Sr3Cu4Al2 [C2/m, #12] by r2SCAN meta-GGA => reflectance at 450 nm 59 %, reflectance at 550 nm 66 %, reflectance at 633 nm 67 %, reflectance at 650 nm 67 %
Sc12Cu5In [Immm, #71] by r2SCAN meta-GGA => reflectance at 450 nm 47 %, reflectance at 550 nm 53 %, reflectance at 633 nm 58 %, reflectance at 650 nm 59 %
CaAu2Ge [Cmcm, #63] by r2SCAN meta-GGA => reflectance at 450 nm 55 %, reflectance at 550 nm 49 %, reflectance at 633 nm 43 %, reflectance at 650 nm 43 %
Sr2Ge3 [Cmcm] by r2SCAN meta-GGA => reflectance at 450 nm 41 %, reflectance at 550 nm 36 %, reflectance at 633 nm 42 %, reflectance at 650 nm 42 %
CsAu3Ga2 [Pnma, #62] by r2SCAN meta-GGA => reflectance at 450 nm 52 %, reflectance at 550 nm 55 %, reflectance at 633 nm 56 %, reflectance at 650 nm 56 %
TiVMo3 [Cmcm, #63] by r2SCAN meta-GGA => reflectance at 450 nm 59 %, reflectance at 550 nm 62 %, reflectance at 633 nm 63 %, reflectance at 650 nm 63 %
Nb4Mo3Rh [Pmmm, #47] by r2SCAN meta-GGA => reflectance at 450 nm 56 %, reflectance at 550 nm 64 %, reflectance at 633 nm 70 %, reflectance at 650 nm 71 %
AgPu2S4 [Fd-3m, #227] by r2SCAN+rVV10 => reflectance at 450 nm 25 %, reflectance at 550 nm 23 %, reflectance at 633 nm 25 %, reflectance at 650 nm 24 %
Pd5Au2Zn [I4/mmm, #139] by r2SCAN meta-GGA => reflectance at 450 nm 52 %, reflectance at 550 nm 59 %, reflectance at 633 nm 65 %, reflectance at 650 nm 66 %
SrCaLa2Pt [P4/mmm, #123] by r2SCAN meta-GGA => reflectance at 450 nm 45 %, reflectance at 550 nm 54 %, reflectance at 633 nm 60 %, reflectance at 650 nm 61 %
ZrIrGa [P-62m, #189] by r2SCAN meta-GGA => reflectance at 450 nm 52 %, reflectance at 550 nm 51 %, reflectance at 633 nm 46 %, reflectance at 650 nm 45 %
TiCr [P6_3/mmc, #194] by r2SCAN meta-GGA => reflectance at 450 nm 54 %, reflectance at 550 nm 57 %, reflectance at 633 nm 56 %, reflectance at 650 nm 57 %
Ca3In2Ga4 [C2/m, #12] by r2SCAN meta-GGA => reflectance at 450 nm 59 %, reflectance at 550 nm 59 %, reflectance at 633 nm 59 %, reflectance at 650 nm 59 %
SrNb7O9 [P4/mmm, #123] by r2SCAN meta-GGA => reflectance at 450 nm 41 %, reflectance at 550 nm 47 %, reflectance at 633 nm 45 %, reflectance at 650 nm 46 %
BaRuGe [P4/nmm, #129] by r2SCAN+rVV10 => reflectance at 450 nm 37 %, reflectance at 550 nm 41 %, reflectance at 633 nm 41 %, reflectance at 650 nm 42 %
Y6CTe3S2 [C2/m, #12] by r2SCAN meta-GGA => reflectance at 450 nm 25 %, reflectance at 550 nm 31 %, reflectance at 633 nm 28 %, reflectance at 650 nm 27 %
YZrAl2 [Pmmm, #47] by r2SCAN meta-GGA => reflectance at 450 nm 50 %, reflectance at 550 nm 50 %, reflectance at 633 nm 53 %, reflectance at 650 nm 53 %
WMoSn [I4/mmm, #139] by r2SCAN meta-GGA => reflectance at 450 nm 57 %, reflectance at 550 nm 58 %, reflectance at 633 nm 58 %, reflectance at 650 nm 57 %
Y2PtAg3 [Pmm2, #25] by r2SCAN meta-GGA => reflectance at 450 nm 42 %, reflectance at 550 nm 57 %, reflectance at 633 nm 66 %, reflectance at 650 nm 67 %
LuZn2 [Imma, #74] by r2SCAN meta-GGA => reflectance at 450 nm 43 %, reflectance at 550 nm 57 %, reflectance at 633 nm 63 %, reflectance at 650 nm 66 %
Sc4GeAsS2 [P2/m, #10] by r2SCAN meta-GGA => reflectance at 450 nm 36 %, reflectance at 550 nm 40 %, reflectance at 633 nm 39 %, reflectance at 650 nm 39 %
Mg3TaPt12 [P4/mmm, #123] by r2SCAN meta-GGA => reflectance at 450 nm 62 %, reflectance at 550 nm 66 %, reflectance at 633 nm 65 %, reflectance at 650 nm 64 %
Mg2CuIn3 [Cmcm, #63] by r2SCAN meta-GGA => reflectance at 450 nm 80 %, reflectance at 550 nm 81 %, reflectance at 633 nm 82 %, reflectance at 650 nm 82 %
Ba2Sn4Bi5 [C2/m, #12] by r2SCAN+rVV10 => reflectance at 450 nm 62 %, reflectance at 550 nm 64 %, reflectance at 633 nm 65 %, reflectance at 650 nm 65 %